DFT-r2SCAN predicts that Mg4Pd9Al24 (P-1) has a ⟨q_Bader⟩(Mg) of 1.60 e, a ⟨q_Bader⟩(Pd) of -3.88 e and a ⟨q_Bader⟩(Al) of 1.19 e.
r2SCAN shifted to the HSE06 gap gives Na2Cr2SnS6 (sodium chromium tin sulfide) (No. 12) a direct absorption edge (α = 1 μm⁻¹) of 2.81 eV, a theoretical excess of the optical onset over the energy gap of 0.23 eV, a direct absorption edge (α = 10 μm⁻¹) of 3.01 eV, a coefficient of direct absorption for 589 nm light of 0.00 per μm and a η_max of an ideal 0.5 μm thick solar cell (direct transitions only) of 6.4 %.
DFT-r2SCAN gives V4MoMn (P4/mmm) an unsigned quadrupole coupling constant (QCC) of Mn of 15.9 MHz and a highest pure quadrupole resonance frequency of manganese of 4.78 MHz.
DFT-r2SCAN gives intermetallic Mn5Ga2Al (No. 139) a Mn 3d projected DOS at the Fermi level (states/eV per Mn atom) of 0.54, a Ga 4s projected DOS at the Fermi level (states/eV per Ga atom) of 0.010, a Ga 4p projected DOS at the Fermi level (states/eV per Ga atom) of 0.20 and an Al 3p projected DOS at the Fermi level (states/eV per Al atom) of 0.38.
r2SCAN+rVV10 predicts that C10H6Cl6CoN2 (No. 117) has a net spin moment of 0.0 μ_B/atom.
DFT-r2SCAN predicts that intermetallic Zr6Zn5Ga (No. 71) has a Re(ε) at 633 nm of 7.4 and an imaginary part of the relative permittivity at 633 nm of 29.
DFT-r2SCAN predicts that Mg2MoIr5B2 (magnesium molybdenum iridium boride) (No. 127) has an E_f of -0.5 eV per atom.
DFT-r2SCAN predicts that intermetallic Zr5Zn4Al (No. 123) has a Re(ε) at 633 nm of 7.0 and an imaginary part of the relative permittivity at 633 nm of 26.